DFT results

Q: What does DFT-r2SCAN give for an O atom (bonded to 1 In and 2 Ga; 2.72 Å from the defect) at interstitial H (charge -1; as H on metal; nearest metals Ga at 1.5 Å, In at 2.3 Å, In at 2.5 Å, In at 3.3 Å and Ga at 3.4 Å) in a-InGaO (In:Ga = 3:1) (remark: such values missed their lab check; a learned potential made the glass; usually not the lowest form at this charge; includes a lasting rearrangement of the glass)?
A: The electric quadrupole coupling constant C_Q of the O-17 nucleus is 5.32 MHz and the η (EFG) is 0.14.

Task: estimate the HISS + transition-state theory with a kT/h prefactor result for O vacancy near the amorphous SiO$_2$/amorphous InGaZnO$_4$ interface (2.2 Å into the amorphous InGaZnO4 from interface 1, total charge +1, reaction: H in the O vacancy → the vacancy + H on a nearby anion) (remark: one path at one site in one model; an end point may not be fully relaxed; may include a change elsewhere in the stack; not checked against measurements).
Answer: common logarithm of the forward rate coefficient in s⁻¹, with zero-point correction, at 125 °C -8.1 and common logarithm of the forward rate coefficient in s⁻¹, with zero-point correction, at 400 °C 0.7

Q: What does harmonic transition-state theory on RPBE//rev-vdW-DF2 give for HCOOH* + F* → HCOO* + HF* on Ir(211) (remark: a lower minimum than the products' lies just after the saddle; the saddle is mainly another motion than the bond's breaking)?
A: The log10 of the backward rate constant in site⁻¹ s⁻¹ at 300 °C and unit coverages is 7.0.

Task: estimate the HSE06 on r2SCAN geometries result for an O atom (bonded to 1 In and 2 Ga; 2.97 Å from the defect) (the higher in coupling of 2 such) at an O vacancy holding one H (charge +1; as H on metal; the missing O was bonded to 2 In and 1 Ga; nearest metals Ga at 1.8 Å, In at 2.2 Å, In at 3.0 Å, Ga at 3.7 Å and Ga at 3.7 Å) in amorphous InGaZnO4 (remark: such values missed their lab check; a learned potential made the glass).
Answer: electric quadrupole coupling constant C_Q of the O-17 nucleus 6.27 MHz

Task: estimate the RPBE//rev-vdW-DF2 result for CHNH on the Sc/Si-terminated ScSi(010) surface (c < a < b setting) (remark: the same calculation in rev-vdW-DF2 missed its lab check).
Answer: ΔE$_f$ (vs. CH$_4$(g), NH$_3$(g), H$_2$(g)) 1.81 eV

Task: estimate the HSE06 on r2SCAN+rVV10 geometries result for Sc in place of Hf at the 180° domain wall on (010) in polar orthorhombic (Pca21) HfO2 (with the tetragonal pattern kept and the polar layers in register, charge -1, defect at (0, 0, 0) of the non-polar parent's cell, one defect per 53 Å² of wall, wall moving with oxygen staying in its cation tetrahedron) (remark: not checked against measurements; uncorrected for its images' field, which can attract the wall).
Answer: E$_a$ for the wall step through the defect, easier direction 0.185 eV, activation energy of the single wall step that crosses the defect, taken in the harder direction 0.281 eV, overall energy barrier for the domain wall to pass the defect, easier direction 0.399 eV and ΔE$_{barrier}$ for the DW to pass the defect, overall, harder direction 0.400 eV

Q: What does harmonic transition-state theory on RPBE//rev-vdW-DF2 give for the reaction Al(dmap)I* → Al(dmap)* + I* on Al/Ni-terminated NiAl(110) (dmap: 1-dimethylamino-2-propoxide)?
A: The log10 of the rate constant of the forward reaction in s⁻¹ at 200 °C is 8.1, the log10 of the rate constant of the forward reaction in s⁻¹ at 300 °C is 8.9, the log10 of the rate constant of the forward reaction in s⁻¹ at 400 °C is 9.5 and the log10 of the backward rate constant in site⁻¹ s⁻¹ at 300 °C and unit coverages is 8.4.

Q: What does HSE06 on r2SCAN geometries give for an In atom (bonded to 6 O; 3.96 Å from the defect) at interstitial H (charge -1; as H on metal; nearest metals In at 1.9 Å, In at 2.0 Å, In at 2.7 Å, In at 2.9 Å and In at 3.4 Å) in a-InZnO (In:Zn = 5:1) (remark: such values missed their lab check, which had only other elements; a learned potential made the glass; usually not the lowest form at this charge; includes a lasting rearrangement of the glass)?
A: The ¹¹⁵In quadrupolar coupling constant C_Q is 252 MHz.